PBE predicts that neutral V<sub>O</sub> (next to 2 Ge) in Cs<sub>2</sub>TiGe<sub>3</sub>O<sub>9</sub> (space group P6<sub>3</sub>/m) (supercell size: 30 atoms, reference: pure elements) has a defect formation enthalpy ΔH<sub>f</sub> of 3.62 eV.
MACE-MPA-0 (machine-learned potential) gives Si<sub>3</sub>GeN<sub>4</sub>O<sub>2</sub> (space group P1) a mixing enthalpy with respect to Cmc21 Si<sub>2</sub>N<sub>2</sub>O and Cmc21 Ge<sub>2</sub>N<sub>2</sub>O of 2.099 meV atom⁻¹.
PBEsol gives Ni<sub>Co</sub> in CoFe (space group P-3m1) (+1.5% equibiaxial strain parallel to (0001), Ni doping level 25%) (remark: not the ground state; doubtful: the cell may not be fully relaxed) a c of 7.729 angstrom, an average nearest-neighbor distance at the 12-coordinate dopant site of 2.470 angstrom and a relative variation of the volume per atom of 0.645 %.
LDA gives a (110)-oriented surface of cubic Na<sub>3</sub>Bi (slab thickness = 16.1 Å) (remark: doubtful: it includes the strain energy of another functional's geometry) a surface energy per unit area of 0.46 J/m2.
PBEsol gives neutral V<sub>N</sub> (next to 2 Hf, 2 Ti and 2 Zr) in HfZr<sub>3</sub>Ti<sub>2</sub>N<sub>6</sub> (space group Cm) (36-site supercell) an electronic DOS in a window of about ±0.4 eV centered on the Fermi energy of 0.390 states/eV per atom.
PBEsol gives a (010)-oriented surface of wurtzite-derived ZnSiN<sub>2</sub> (slab thickness = 9.4 Å) an ionization potential of 6.12 eV.
PBEsol gives a (001)-oriented surface of Ca<sub>2</sub>VN<sub>3</sub> (space group C2/c) (slab thickness = 11.5 Å) a surface energy per unit area of 1.15 J/m2.
PBEsol predicts that a (0001)-oriented surface of dhcp Au (slab thickness = 4.8 Å) has a surface energy per unit area of 0.95 J/m2. When Au (Fm-3m) is measured, the mean surface energy is 1.4 J/m² (solid-vapor).